Relaxed structures from a DFT study of the reaction Si(SiH3)4(g) + H* → Si(SiH3)3* + SiH4(g) (exchange with a surface group; the two bonds swap partners) at a surface Ge atom on H-covered Ge(001)-2×1

They can include metastable forms and reference structures, such as a clean host or a free molecule. Learned potentials proposed many of the starting structures, and made any amorphous part.

A slab (Ge112H56Si4), relaxed in r2SCAN+rVV10 with the first 64 atoms held:
172
Lattice="16.001 0 0 0 16.001 0 0 0 27.5" pbc="T T F"
H 2 0.829 6
H 6 0.829 6
H 10.001 0.829 6
H 14.001 0.829 6
H 2 3.171 6
H 6 3.171 6
H 10.001 3.171 6
H 14.001 3.171 6
H 2 4.829 6
H 6 4.829 6
H 10.001 4.829 6
H 14.001 4.829 6
H 2 7.171 6
H 6 7.171 6
H 10.001 7.171 6
H 14.001 7.171 6
H 2 8.83 6
H 6 8.83 6
H 10.001 8.83 6
H 14.001 8.83 6
H 2 11.172 6
H 6 11.172 6
H 10.001 11.172 6
H 14.001 11.172 6
H 2 12.83 6
H 6 12.83 6
H 10.001 12.83 6
H 14.001 12.83 6
H 2 15.172 6
H 6 15.172 6
H 10.001 15.172 6
H 14.001 15.172 6
Ge 2 2 7
Ge 6 2 7
Ge 10.001 2 7
Ge 14.001 2 7
Ge 2 6 7
Ge 6 6 7
Ge 10.001 6 7
Ge 14.001 6 7
Ge 2 10.001 7
Ge 6 10.001 7
Ge 10.001 10.001 7
Ge 14.001 10.001 7
Ge 2 14.001 7
Ge 6 14.001 7
Ge 10.001 14.001 7
Ge 14.001 14.001 7
Ge 0 2 8.414
Ge 4 2 8.414
Ge 8.001 2 8.414
Ge 12.001 2 8.414
Ge 0 6 8.414
Ge 4 6 8.414
Ge 8.001 6 8.414
Ge 12.001 6 8.414
Ge 0 10.001 8.414
Ge 4 10.001 8.414
Ge 8.001 10.001 8.414
Ge 12.001 10.001 8.414
Ge 0 14.001 8.414
Ge 4 14.001 8.414
Ge 8.001 14.001 8.414
Ge 12.001 14.001 8.414
Ge 4.032 0 9.822
Ge 7.968 0 9.822
Ge 12.033 0 9.819
Ge 15.971 0 9.82
Ge 4.031 4 9.823
Ge 7.969 4.001 9.823
Ge 12.031 4.001 9.823
Ge 15.968 4.001 9.823
Ge 4.032 8 9.824
Ge 7.967 8.001 9.824
Ge 12.033 8 9.82
Ge 15.972 8 9.823
Ge 4.031 12.001 9.823
Ge 7.969 12.001 9.823
Ge 12.032 12 9.822
Ge 15.969 12 9.823
Ge 2.001 0 11.148
Ge 10.002 0 11.145
Ge 1.999 4 11.15
Ge 10.001 8 11.145
Ge 2 12 11.15
Ge 10.001 12 11.15
Ge 10 4.002 11.151
Ge 2.002 8 11.152
Ge 5.999 0 11.322
Ge 14.002 0 11.314
Ge 5.999 4.001 11.321
Ge 13.999 4.003 11.322
Ge 5.998 8.001 11.326
Ge 14.001 8 11.317
Ge 5.999 12 11.321
Ge 14 11.998 11.322
Ge 2 2 12.512
Ge 10.003 1.998 12.509
Ge 2 5.999 12.515
Ge 10.001 6.005 12.513
Ge 2.002 10.001 12.516
Ge 10.004 9.997 12.51
Ge 2 14.001 12.511
Ge 10.003 14.003 12.509
Ge 5.999 2.001 12.784
Ge 14.001 1.998 12.777
Ge 5.999 5.998 12.788
Ge 13.998 6.006 12.784
Ge 5.999 10.003 12.788
Ge 13.999 9.995 12.784
Ge 5.999 14 12.784
Ge 14.001 14.003 12.776
Ge 0.115 1.998 14.068
Ge 3.88 1.999 14.074
Ge 8.121 1.998 14.068
Ge 11.886 1.997 14.067
Ge 0.116 6.002 14.072
Ge 3.881 5.995 14.079
Ge 8.12 6.007 14.072
Ge 11.879 6.006 14.076
Ge 0.116 9.999 14.072
Ge 3.881 10.005 14.081
Ge 8.123 9.996 14.068
Ge 11.881 9.995 14.075
Ge 0.114 14.003 14.067
Ge 3.88 14 14.074
Ge 8.121 14.003 14.068
Ge 11.887 14.004 14.066
Ge 0.749 -0.001 15.331
Ge 3.244 -0.001 15.334
Ge 8.756 0 15.332
Ge 11.251 -0.001 15.331
Ge 0.742 3.998 15.329
Ge 3.235 3.995 15.337
Ge 8.767 3.999 15.32
Ge 11.258 3.998 15.325
Ge 0.752 8 15.336
Ge 3.249 7.999 15.333
Ge 11.228 8.001 15.345
Ge 0.74 12.003 15.329
Ge 3.233 12.005 15.338
Ge 8.77 12.001 15.319
Ge 11.26 12.003 15.325
Ge 8.715 8.003 15.379
H 5.889 10.409 16.495
H 5.895 5.613 16.575
H 0.21 -0.001 16.772
H 3.779 0 16.777
H 8.22 -0.001 16.774
H 11.789 0 16.772
H 0.205 3.995 16.771
H 3.753 3.985 16.785
H 8.256 3.979 16.769
H 11.787 3.998 16.77
H 0.218 8 16.779
H 3.789 7.996 16.775
H 11.784 8.001 16.781
H 0.203 12.004 16.77
H 3.749 12.019 16.787
H 8.26 12.015 16.768
H 11.789 12.005 16.769
Si 7.715 8.025 17.564
Si 6.311 9.889 17.824
Si 6.353 6.143 17.888
H 7.07 5.063 18.614
H 5.094 9.492 18.581
H 6.987 10.981 18.57
H 5.158 6.528 18.683
H 10.227 9.32 18.975
H 10.25 6.905 19.11
Si 9.388 8.112 19.189
H 8.79 8.183 20.549

A slab (Ge112H60Si5), relaxed in r2SCAN+rVV10 with the first 64 atoms held:
177
Lattice="16.001 0 0 0 16.001 0 0 0 30" pbc="T T F"
H 2 0.829 6
H 6 0.829 6
H 10.001 0.829 6
H 14.001 0.829 6
H 2 3.171 6
H 6 3.171 6
H 10.001 3.171 6
H 14.001 3.171 6
H 2 4.829 6
H 6 4.829 6
H 10.001 4.829 6
H 14.001 4.829 6
H 2 7.171 6
H 6 7.171 6
H 10.001 7.171 6
H 14.001 7.171 6
H 2 8.83 6
H 6 8.83 6
H 10.001 8.83 6
H 14.001 8.83 6
H 2 11.172 6
H 6 11.172 6
H 10.001 11.172 6
H 14.001 11.172 6
H 2 12.83 6
H 6 12.83 6
H 10.001 12.83 6
H 14.001 12.83 6
H 2 15.172 6
H 6 15.172 6
H 10.001 15.172 6
H 14.001 15.172 6
Ge 2 2 7
Ge 6 2 7
Ge 10.001 2 7
Ge 14.001 2 7
Ge 2 6 7
Ge 6 6 7
Ge 10.001 6 7
Ge 14.001 6 7
Ge 2 10.001 7
Ge 6 10.001 7
Ge 10.001 10.001 7
Ge 14.001 10.001 7
Ge 2 14.001 7
Ge 6 14.001 7
Ge 10.001 14.001 7
Ge 14.001 14.001 7
Ge 0 2 8.414
Ge 4 2 8.414
Ge 8.001 2 8.414
Ge 12.001 2 8.414
Ge 0 6 8.414
Ge 4 6 8.414
Ge 8.001 6 8.414
Ge 12.001 6 8.414
Ge 0 10.001 8.414
Ge 4 10.001 8.414
Ge 8.001 10.001 8.414
Ge 12.001 10.001 8.414
Ge 0 14.001 8.414
Ge 4 14.001 8.414
Ge 8.001 14.001 8.414
Ge 12.001 14.001 8.414
Ge 4.032 0 9.822
Ge 7.97 0 9.823
Ge 12.031 0 9.823
Ge 15.968 0 9.821
Ge 4.031 4 9.822
Ge 7.969 4 9.823
Ge 12.033 4 9.821
Ge 15.969 4.001 9.823
Ge 4.031 8 9.823
Ge 7.969 8.001 9.823
Ge 12.032 8 9.822
Ge 15.971 8.001 9.824
Ge 4.031 12.001 9.822
Ge 7.969 12.001 9.822
Ge 12.033 12.001 9.821
Ge 15.97 12 9.823
Ge 1.998 -0.001 11.146
Ge 1.999 4.001 11.15
Ge 10.002 3.998 11.147
Ge 10.001 8 11.149
Ge 2 12 11.15
Ge 10.002 12.003 11.146
Ge 10 0 11.151
Ge 2.001 8 11.153
Ge 6.001 0 11.32
Ge 14 0 11.32
Ge 5.999 4 11.32
Ge 14 4 11.32
Ge 5.999 8 11.322
Ge 14.001 8 11.32
Ge 5.999 12.001 11.32
Ge 14.001 12.001 11.32
Ge 1.997 1.998 12.509
Ge 10 2.001 12.514
Ge 2.002 5.999 12.516
Ge 10.002 5.997 12.508
Ge 2.003 10.002 12.516
Ge 10.003 10.004 12.508
Ge 1.998 14.001 12.51
Ge 10 14 12.514
Ge 6.001 2 12.782
Ge 14 1.999 12.782
Ge 5.997 5.999 12.784
Ge 14 6 12.782
Ge 5.997 10.002 12.783
Ge 14.001 10 12.782
Ge 6.001 14.001 12.782
Ge 14 14.001 12.782
Ge 0.117 1.999 14.07
Ge 3.88 1.996 14.065
Ge 8.118 2.002 14.075
Ge 11.883 2 14.073
Ge 0.117 5.999 14.072
Ge 3.883 5.996 14.081
Ge 8.117 5.993 14.064
Ge 11.882 6 14.071
Ge 0.117 10.002 14.072
Ge 3.884 10.004 14.08
Ge 8.118 10.01 14.062
Ge 11.883 10.001 14.071
Ge 0.117 14.001 14.071
Ge 3.881 14.003 14.067
Ge 8.118 14.001 14.074
Ge 11.883 14.001 14.072
Ge 0.752 0 15.332
Ge 3.247 -0.001 15.331
Ge 8.753 0.001 15.334
Ge 11.248 0 15.334
Ge 0.75 3.997 15.332
Ge 3.245 3.99 15.331
Ge 8.756 4.002 15.336
Ge 11.25 4.001 15.335
Ge 0.747 8 15.333
Ge 3.241 8.001 15.331
Ge 8.752 8.002 15.3
Ge 11.248 8 15.332
Ge 0.751 12.002 15.334
Ge 3.246 12.008 15.333
Ge 8.757 12 15.334
Ge 11.251 12 15.333
H 6.001 6.062 16.668
H 8.174 8.003 16.728
H 6.028 9.881 16.684
H 0.216 -0.001 16.774
H 3.786 0.001 16.772
H 8.218 0 16.777
H 11.784 0 16.776
H 0.215 3.995 16.775
H 3.779 3.965 16.773
H 8.224 4.004 16.779
H 11.786 4.005 16.777
H 0.216 8 16.777
H 3.766 8.004 16.777
H 11.778 8.001 16.776
H 0.215 12.002 16.776
H 3.782 12.03 16.775
H 8.226 11.994 16.777
H 11.786 12 16.776
Si 5.793 6.047 18.144
Si 5.853 9.895 18.163
H 4.334 5.977 18.416
H 4.403 10.02 18.466
H 9.569 6.702 18.597
H 6.433 4.825 18.698
H 9.622 9.115 18.699
H 6.552 11.089 18.708
Si 6.675 7.952 19.172
Si 9.02 7.894 19.296
H 9.431 7.824 20.725
H 4.38 8.03 21.374
Si 5.864 7.952 21.365
H 6.28 6.709 22.065
H 6.408 9.116 22.113

A slab (Ge112H60Si5), relaxed in r2SCAN+rVV10 with the first 64 atoms held:
177
Lattice="16.001 0 0 0 16.001 0 0 0 30" pbc="T T F"
H 2 0.829 6
H 6 0.829 6
H 10.001 0.829 6
H 14.001 0.829 6
H 2 3.171 6
H 6 3.171 6
H 10.001 3.171 6
H 14.001 3.171 6
H 2 4.829 6
H 6 4.829 6
H 10.001 4.829 6
H 14.001 4.829 6
H 2 7.171 6
H 6 7.171 6
H 10.001 7.171 6
H 14.001 7.171 6
H 2 8.83 6
H 6 8.83 6
H 10.001 8.83 6
H 14.001 8.83 6
H 2 11.172 6
H 6 11.172 6
H 10.001 11.172 6
H 14.001 11.172 6
H 2 12.83 6
H 6 12.83 6
H 10.001 12.83 6
H 14.001 12.83 6
H 2 15.172 6
H 6 15.172 6
H 10.001 15.172 6
H 14.001 15.172 6
Ge 2 2 7
Ge 6 2 7
Ge 10.001 2 7
Ge 14.001 2 7
Ge 2 6 7
Ge 6 6 7
Ge 10.001 6 7
Ge 14.001 6 7
Ge 2 10.001 7
Ge 6 10.001 7
Ge 10.001 10.001 7
Ge 14.001 10.001 7
Ge 2 14.001 7
Ge 6 14.001 7
Ge 10.001 14.001 7
Ge 14.001 14.001 7
Ge 0 2 8.414
Ge 4 2 8.414
Ge 8.001 2 8.414
Ge 12.001 2 8.414
Ge 0 6 8.414
Ge 4 6 8.414
Ge 8.001 6 8.414
Ge 12.001 6 8.414
Ge 0 10.001 8.414
Ge 4 10.001 8.414
Ge 8.001 10.001 8.414
Ge 12.001 10.001 8.414
Ge 0 14.001 8.414
Ge 4 14.001 8.414
Ge 8.001 14.001 8.414
Ge 12.001 14.001 8.414
Ge 4.032 0 9.822
Ge 7.97 0 9.822
Ge 12.032 0 9.822
Ge 15.968 0 9.821
Ge 4.031 4 9.822
Ge 7.969 4 9.822
Ge 12.034 4 9.821
Ge 15.97 4.001 9.822
Ge 4.032 8.001 9.824
Ge 7.968 8.001 9.824
Ge 12.033 8 9.822
Ge 15.972 8.001 9.824
Ge 4.031 12.001 9.823
Ge 7.969 12 9.823
Ge 12.033 12.001 9.822
Ge 15.97 12 9.823
Ge 1.999 0.001 11.145
Ge 10.001 -0.001 11.15
Ge 2 4.001 11.148
Ge 10.002 3.998 11.146
Ge 10.001 8.001 11.149
Ge 10.002 12.002 11.148
Ge 2.002 8.001 11.153
Ge 2 11.999 11.151
Ge 6.002 0 11.32
Ge 14.001 0 11.319
Ge 5.999 4 11.319
Ge 14.001 4 11.32
Ge 6 8.001 11.323
Ge 14.002 8 11.32
Ge 6 12 11.321
Ge 14.001 12 11.32
Ge 1.999 2 12.509
Ge 10.002 1.999 12.511
Ge 2.002 5.999 12.515
Ge 10.004 5.997 12.507
Ge 2.004 10.001 12.518
Ge 10.002 10.002 12.51
Ge 1.997 14.003 12.508
Ge 10.001 14 12.513
Ge 6.002 2 12.782
Ge 14.001 2 12.781
Ge 5.998 5.998 12.782
Ge 14.002 6 12.782
Ge 5.998 10.002 12.787
Ge 14.001 10 12.783
Ge 6.003 14.001 12.781
Ge 14 14.002 12.781
Ge 0.119 2 14.069
Ge 3.882 1.999 14.066
Ge 8.12 2 14.072
Ge 11.884 1.999 14.07
Ge 0.118 5.998 14.072
Ge 3.884 5.996 14.078
Ge 8.119 5.991 14.062
Ge 11.884 6 14.07
Ge 0.118 10.001 14.073
Ge 3.884 10.003 14.086
Ge 8.119 10.007 14.069
Ge 11.883 10 14.071
Ge 0.117 14.003 14.07
Ge 3.881 14.005 14.063
Ge 8.12 13.999 14.074
Ge 11.884 14 14.072
Ge 0.753 0.001 15.331
Ge 3.248 0.001 15.329
Ge 8.754 0 15.333
Ge 11.25 0 15.332
Ge 0.753 3.998 15.333
Ge 3.248 3.994 15.333
Ge 8.759 3.999 15.332
Ge 11.252 4 15.331
Ge 0.748 7.999 15.334
Ge 3.242 7.996 15.333
Ge 8.755 7.997 15.304
Ge 11.25 7.999 15.333
Ge 0.749 12.004 15.332
Ge 3.244 12.014 15.33
Ge 8.758 12.001 15.337
Ge 11.252 12 15.334
H 6.066 6.17 16.704
H 8.183 7.986 16.734
H 5.986 9.974 16.663
H 0.218 0.002 16.773
H 3.786 0 16.77
H 8.22 0.002 16.775
H 11.786 0.001 16.774
H 0.217 3.996 16.775
H 3.783 3.978 16.775
H 8.23 3.999 16.776
H 11.786 4.002 16.773
H 0.216 7.998 16.777
H 3.767 7.984 16.78
H 11.78 7.999 16.777
H 0.215 12.005 16.775
H 3.775 12.047 16.773
H 8.229 12.002 16.781
H 11.788 12 16.776
Si 5.729 10 18.13
Si 5.907 6.153 18.185
H 4.261 10.031 18.355
H 4.467 5.96 18.499
H 9.492 9.441 18.505
H 6.667 4.996 18.726
H 6.315 11.246 18.689
H 9.643 7.054 18.834
Si 6.65 8.132 19.189
Si 8.989 8.299 19.314
H 9.39 8.523 20.729
H 4.348 7.988 21.376
Si 5.827 8.125 21.379
H 6.408 6.995 22.149
H 6.185 9.393 22.065

A slab (Ge112H60Si5), relaxed in r2SCAN+rVV10 with the first 64 atoms held:
177
Lattice="16.001 0 0 0 16.001 0 0 0 30" pbc="T T F"
H 2 0.829 6
H 6 0.829 6
H 10.001 0.829 6
H 14.001 0.829 6
H 2 3.171 6
H 6 3.171 6
H 10.001 3.171 6
H 14.001 3.171 6
H 2 4.829 6
H 6 4.829 6
H 10.001 4.829 6
H 14.001 4.829 6
H 2 7.171 6
H 6 7.171 6
H 10.001 7.171 6
H 14.001 7.171 6
H 2 8.83 6
H 6 8.83 6
H 10.001 8.83 6
H 14.001 8.83 6
H 2 11.172 6
H 6 11.172 6
H 10.001 11.172 6
H 14.001 11.172 6
H 2 12.83 6
H 6 12.83 6
H 10.001 12.83 6
H 14.001 12.83 6
H 2 15.172 6
H 6 15.172 6
H 10.001 15.172 6
H 14.001 15.172 6
Ge 2 2 7
Ge 6 2 7
Ge 10.001 2 7
Ge 14.001 2 7
Ge 2 6 7
Ge 6 6 7
Ge 10.001 6 7
Ge 14.001 6 7
Ge 2 10.001 7
Ge 6 10.001 7
Ge 10.001 10.001 7
Ge 14.001 10.001 7
Ge 2 14.001 7
Ge 6 14.001 7
Ge 10.001 14.001 7
Ge 14.001 14.001 7
Ge 0 2 8.414
Ge 4 2 8.414
Ge 8.001 2 8.414
Ge 12.001 2 8.414
Ge 0 6 8.414
Ge 4 6 8.414
Ge 8.001 6 8.414
Ge 12.001 6 8.414
Ge 0 10.001 8.414
Ge 4 10.001 8.414
Ge 8.001 10.001 8.414
Ge 12.001 10.001 8.414
Ge 0 14.001 8.414
Ge 4 14.001 8.414
Ge 8.001 14.001 8.414
Ge 12.001 14.001 8.414
Ge 4.03 0 9.821
Ge 7.968 0 9.821
Ge 12.033 0 9.821
Ge 15.97 0 9.823
Ge 4.031 4 9.822
Ge 7.968 4.001 9.822
Ge 12.033 4 9.82
Ge 15.971 4 9.822
Ge 4.031 8 9.823
Ge 7.97 8.001 9.824
Ge 12.031 8 9.824
Ge 15.969 8.001 9.824
Ge 4.031 12.001 9.822
Ge 7.968 12.001 9.822
Ge 12.033 12.001 9.821
Ge 15.97 12.001 9.822
Ge 2 0 11.15
Ge 10.002 0 11.144
Ge 10.002 3.999 11.145
Ge 10.002 12.002 11.146
Ge 2.001 4.002 11.15
Ge 2 8.001 11.152
Ge 10.001 8.001 11.154
Ge 2.001 12.001 11.15
Ge 5.998 0 11.318
Ge 14.001 0 11.321
Ge 5.999 4.001 11.32
Ge 14.001 3.998 11.318
Ge 6 8.001 11.321
Ge 13.999 8.001 11.323
Ge 5.999 12 11.32
Ge 14.001 12.003 11.318
Ge 2 2.001 12.512
Ge 10.002 1.999 12.507
Ge 2.002 6.001 12.516
Ge 10.003 5.995 12.512
Ge 2.002 10.002 12.515
Ge 10.003 10.006 12.513
Ge 2 14.001 12.513
Ge 10.002 14.003 12.507
Ge 5.998 2 12.78
Ge 14 2.001 12.783
Ge 5.998 6.001 12.783
Ge 14.001 5.996 12.781
Ge 5.998 10.001 12.785
Ge 14 10.006 12.782
Ge 5.998 14.002 12.779
Ge 14 14.001 12.783
Ge 0.118 2.001 14.072
Ge 3.882 2.001 14.072
Ge 8.118 1.999 14.063
Ge 11.88 2 14.071
Ge 0.116 5.998 14.071
Ge 3.883 6.001 14.08
Ge 8.117 5.992 14.067
Ge 11.886 5.993 14.074
Ge 0.116 10.005 14.07
Ge 3.882 10.001 14.079
Ge 8.118 10.009 14.07
Ge 11.885 10.009 14.076
Ge 0.118 14.002 14.073
Ge 3.882 14.001 14.073
Ge 8.117 14.004 14.062
Ge 11.88 14.002 14.07
Ge 0.752 0.001 15.333
Ge 3.248 0.001 15.333
Ge 8.75 0 15.326
Ge 11.245 0 15.33
Ge 0.753 4 15.335
Ge 3.248 3.999 15.337
Ge 8.747 3.993 15.332
Ge 11.243 3.995 15.339
Ge 0.741 8.002 15.328
Ge 3.233 8.003 15.334
Ge 8.771 7.999 15.299
Ge 11.262 8 15.325
Ge 0.752 12.002 15.335
Ge 3.248 12.002 15.337
Ge 8.745 12.011 15.332
Ge 11.242 12.008 15.34
H 8.256 7.996 16.747
H 0.217 0.001 16.775
H 3.783 0.002 16.775
H 8.211 -0.001 16.767
H 11.779 0 16.773
H 0.215 3.998 16.776
H 3.784 4 16.78
H 8.192 3.977 16.766
H 11.783 3.988 16.78
H 0.211 8.002 16.772
H 3.737 8.005 16.788
H 11.787 7.999 16.772
H 0.215 12 16.776
H 3.784 12.003 16.779
H 8.187 12.03 16.765
H 11.783 12.019 16.78
H 6.093 6.858 17.622
H 6.123 9.276 17.588
H 9.921 9.965 17.581
H 9.91 6.038 17.684
Si 6.25 8.077 18.459
Si 9.614 9.928 19.036
Si 9.517 6.105 19.116
H 8.69 4.912 19.43
H 5.139 8.104 19.45
H 8.897 11.179 19.392
Si 8.319 8.059 19.577
H 10.899 9.888 19.781
H 10.752 6.058 19.942
Si 7.911 8.127 21.878
H 7.16 9.362 22.222
H 7.102 6.953 22.293
H 9.187 8.12 22.64

A slab (Ge112H56Si4), relaxed in r2SCAN+rVV10 with the first 64 atoms held:
172
Lattice="16.001 0 0 0 16.001 0 0 0 30" pbc="T T F"
H 2 0.829 6
H 6 0.829 6
H 10.001 0.829 6
H 14.001 0.829 6
H 2 3.171 6
H 6 3.171 6
H 10.001 3.171 6
H 14.001 3.171 6
H 2 4.829 6
H 6 4.829 6
H 10.001 4.829 6
H 14.001 4.829 6
H 2 7.171 6
H 6 7.171 6
H 10.001 7.171 6
H 14.001 7.171 6
H 2 8.83 6
H 6 8.83 6
H 10.001 8.83 6
H 14.001 8.83 6
H 2 11.172 6
H 6 11.172 6
H 10.001 11.172 6
H 14.001 11.172 6
H 2 12.83 6
H 6 12.83 6
H 10.001 12.83 6
H 14.001 12.83 6
H 2 15.172 6
H 6 15.172 6
H 10.001 15.172 6
H 14.001 15.172 6
Ge 2 2 7
Ge 6 2 7
Ge 10.001 2 7
Ge 14.001 2 7
Ge 2 6 7
Ge 6 6 7
Ge 10.001 6 7
Ge 14.001 6 7
Ge 2 10.001 7
Ge 6 10.001 7
Ge 10.001 10.001 7
Ge 14.001 10.001 7
Ge 2 14.001 7
Ge 6 14.001 7
Ge 10.001 14.001 7
Ge 14.001 14.001 7
Ge 0 2 8.414
Ge 4 2 8.414
Ge 8.001 2 8.414
Ge 12.001 2 8.414
Ge 0 6 8.414
Ge 4 6 8.414
Ge 8.001 6 8.414
Ge 12.001 6 8.414
Ge 0 10.001 8.414
Ge 4 10.001 8.414
Ge 8.001 10.001 8.414
Ge 12.001 10.001 8.414
Ge 0 14.001 8.414
Ge 4 14.001 8.414
Ge 8.001 14.001 8.414
Ge 12.001 14.001 8.414
Ge 4.032 0 9.822
Ge 7.968 0 9.822
Ge 12.033 0 9.819
Ge 15.971 0 9.82
Ge 4.031 4 9.823
Ge 7.969 4.001 9.823
Ge 12.031 4.001 9.823
Ge 15.968 4.001 9.823
Ge 4.032 8 9.824
Ge 7.967 8.001 9.824
Ge 12.033 8 9.82
Ge 15.972 8 9.823
Ge 4.031 12.001 9.823
Ge 7.969 12.001 9.823
Ge 12.032 12 9.822
Ge 15.969 12 9.823
Ge 2.001 0 11.148
Ge 10.002 0 11.145
Ge 1.999 4 11.15
Ge 10.001 8 11.145
Ge 2 12 11.15
Ge 10.001 12 11.15
Ge 10 4.002 11.151
Ge 2.002 8 11.152
Ge 5.999 0 11.322
Ge 14.002 0 11.314
Ge 5.999 4.001 11.321
Ge 13.999 4.003 11.322
Ge 5.998 8.001 11.326
Ge 14.001 8 11.317
Ge 5.999 12 11.321
Ge 14 11.998 11.322
Ge 2 1.999 12.512
Ge 10.003 1.998 12.509
Ge 2 5.999 12.515
Ge 10.001 6.005 12.513
Ge 2.002 10.001 12.516
Ge 10.004 9.997 12.51
Ge 2 14.001 12.511
Ge 10.002 14.003 12.509
Ge 5.999 2.001 12.784
Ge 14.001 1.998 12.777
Ge 5.999 5.998 12.788
Ge 13.998 6.006 12.784
Ge 5.999 10.003 12.788
Ge 13.999 9.995 12.784
Ge 5.999 14 12.784
Ge 14.001 14.003 12.776
Ge 0.115 1.998 14.068
Ge 3.88 1.999 14.074
Ge 8.121 1.998 14.068
Ge 11.886 1.997 14.067
Ge 0.116 6.002 14.072
Ge 3.881 5.995 14.079
Ge 8.12 6.007 14.072
Ge 11.879 6.006 14.076
Ge 0.116 9.999 14.072
Ge 3.881 10.005 14.081
Ge 8.123 9.996 14.068
Ge 11.881 9.995 14.075
Ge 0.114 14.003 14.067
Ge 3.88 14 14.074
Ge 8.121 14.003 14.068
Ge 11.887 14.004 14.066
Ge 0.749 -0.001 15.331
Ge 3.244 -0.001 15.334
Ge 8.756 0 15.332
Ge 11.251 -0.001 15.331
Ge 0.742 3.998 15.329
Ge 3.235 3.995 15.337
Ge 8.767 3.999 15.32
Ge 11.258 3.998 15.325
Ge 0.752 8 15.336
Ge 3.249 7.999 15.333
Ge 11.228 8.001 15.345
Ge 0.74 12.003 15.329
Ge 3.233 12.005 15.338
Ge 8.77 12.001 15.319
Ge 11.26 12.003 15.325
Ge 8.715 8.003 15.379
H 5.889 10.409 16.495
H 5.895 5.613 16.575
H 0.21 -0.001 16.772
H 3.779 0 16.777
H 8.22 -0.001 16.774
H 11.789 0 16.772
H 0.205 3.995 16.771
H 3.753 3.985 16.785
H 8.256 3.979 16.769
H 11.787 3.998 16.77
H 0.218 8 16.779
H 3.789 7.996 16.775
H 11.784 8.001 16.781
H 0.203 12.004 16.77
H 3.749 12.019 16.787
H 8.26 12.015 16.768
H 11.789 12.005 16.769
Si 7.715 8.025 17.564
Si 6.311 9.889 17.824
Si 6.353 6.143 17.888
H 7.07 5.063 18.614
H 5.094 9.492 18.581
H 6.987 10.981 18.57
H 5.158 6.528 18.683
H 10.227 9.319 18.975
H 10.251 6.905 19.11
Si 9.388 8.112 19.189
H 8.79 8.183 20.549
